First-principles data

r2SCAN run on trigonal Tm₂O₂S in P3̄m1 (remark: 4f levels left out) finished: dE_g/dP = 16.9 meV/GPa, calculated derivative of the band gap with respect to ln V = -2.35 eV, calculated aV (lowest direct gap) = -3.45 eV, incompressibility K = 139 GPa